Calculated properties

PBE predicts that HfZrS4 (I-4m2) has a cell volume per atom of 24.3 Å³/atom.
MACE-MPA-0+D3(BJ) (machine-learned potential) predicts that Cd2Zn3S3Se2 (R3m) has a cell volume per atom of 23.0 Å³/atom.
PBE gives Ga5AlSbAs5 (No. 6) a cell volume per atom of 24.8 Å³/atom.
PET-MAD-S 1.6 (machine-learned potential) gives ZnLa4HgSe8 (No. 82) a cell volume per atom of 32.2 Å³/atom.
PBE+D3(BJ) gives AuAlTeSe (No. 25) (under an applied pressure of 4 GPa) a cell volume per atom of 21.7 Å³/atom.
PBEsol gives Hf2Ti5N7 (No. 71) (biaxially strained by -1.2% in the (001) plane) a cell volume per atom of 9.8 Å³/atom.
MACE-MPA-0 (machine-learned potential) gives AlGa2BN4 (No. 6) a cell volume per atom of 9.8 Å³/atom.
PBE gives MgIr2Sn (No. 225) a cell volume per atom of 16.1 Å³/atom.